We ran HSE06 on beta-hafnium molybdate (C2/c) ([100] axis strained by +3%, remaining dimensions unchanged) and found that its mean distance to the nearest neighbour is 1.822 Å, its shortest distance from Mo to its first shell of neighbours is 1.661 Å and its longest distance from Mo to its first shell of neighbours is 2.043 Å.
When CsK$_3$Te$_2$ (P$\bar{4}$m2) (using the CsK$_3$Se$_2$ cell parameters) is calculated with r²SCAN, the mean distance to the nearest neighbour is 3.399 Å and the mean distance from the Te site to its 8 nearest neighbours is 3.426 Å.
When α-PbO2-type germania ([010], [100] shear strain component = +3%) is calculated with r²SCAN, the mean distance to the nearest neighbour is 1.860 Å, the shortest distance from O to its first shell of neighbours is 1.856 Å and the longest distance from O to its first shell of neighbours is 1.967 Å.
When WTe$_2$ (tungsten ditelluride) (R3m) (+3% (0001) biaxial strain, out-of-plane dimension fixed) is calculated with r²SCAN+rVV10, the mean distance to the nearest neighbour is 2.749 Å, the shortest distance from W to its first shell of neighbours is 2.749 Å and the longest distance from W to its first shell of neighbours is 2.750 Å.
When delta-gallium selenide ([1$\bar{1}$00] axis strained by +2%, remaining dimensions unchanged) is calculated with r²SCAN+D3(BJ), the mean distance to the nearest neighbour is 2.448 Å, the shortest distance from Se to its first shell of neighbours is 2.463 Å and the longest distance from Se to its first shell of neighbours is 2.476 Å.
When La$_3$FeSb (P4mm) is calculated with PBEsol (remark: doubtful), the mean distance to the nearest neighbour is 2.696 Å.
When RbYS$_2$ (P6$_3$/mmc) (+2.25% (10$\bar{1}$0) biaxial strain, out-of-plane dimension fixed) is calculated with HSE06, the mean distance to the nearest neighbour is 2.930 Å, the shortest distance from S to its first shell of neighbours is 2.775 Å and the longest distance from S to its first shell of neighbours is 2.799 Å.
When wurtzite SiGe (P63mc) (+2.4% biaxial strain in the (0001) plane, other dimensions held) is calculated with r²SCAN, the mean distance to the nearest neighbour is 2.430 Å, the shortest distance from Ge to its first shell of neighbours is 2.430 Å and the longest distance from Ge to its first shell of neighbours is 2.441 Å.
We ran r²SCAN on BaRaCaSeO$_6$ (F$\bar{4}$3m) (using the BaRaCaTeO$_6$ cell parameters) and found that its mean distance to the nearest neighbour is 2.133 Å and its mean distance from the Se site to its 6 nearest neighbours is 1.848 Å.
When PbSnSSe (P2/m) (+1.6% (010) biaxial strain, out-of-plane dimension fixed) is calculated with r²SCAN, the mean distance to the nearest neighbour is 3.008 Å, the shortest distance from S to its first shell of neighbours is 2.993 Å and the longest distance from S to its first shell of neighbours is 3.080 Å.
We ran r²SCAN on zinc-blende beryllium selenide (+3% (001) biaxial strain, out-of-plane dimension fixed) and found that its mean distance to the nearest neighbour is 2.282 Å, its shortest distance from Be to its first shell of neighbours is 2.282 Å and its longest distance from Be to its first shell of neighbours is 2.282 Å.
We ran r²SCAN on RbTlO2 (R3m) (on the lattice of KTlO2) and found that its mean distance to the nearest neighbour is 2.410 Å and its mean distance from the Rb site to its 6 nearest neighbours is 2.780 Å.